sapphire (Al2O3), Mo interstitial, spin-1/2 center with charge +1 and approximate inversion symmetry (C_i)
functional: r2SCAN on HSE06 geometries
combined contribution of all aluminum atoms to the net spin magnetisation: 0.03 electrons
combined contribution of all molybdenum atoms to the net spin magnetisation: 0.76 electrons
combined contribution of all oxygen atoms to the net spin magnetisation: 0.21 electrons

wurtzite AlN in P63mc, Ga on Al's site next to Zn on Al's site, charge +1, spin 1, about Cs symmetry
functional: r2SCAN on HSE06 geometries
combined contribution of all aluminum atoms to the net spin magnetisation: 0.01 electrons
combined contribution of all gallium atoms to the net spin magnetisation: 0.00 electrons
combined contribution of all nitrogen atoms to the net spin magnetisation: 1.88 electrons
combined contribution of all zinc atoms to the net spin magnetisation: 0.11 electrons